crystal & symmetry & method & Re ε$_r$ at 633 nm wavelength & ε$_2$ at 633 nm \\
\hline
Pd8Ga2Al & Immm & r²SCAN & -5.8 & 21 \\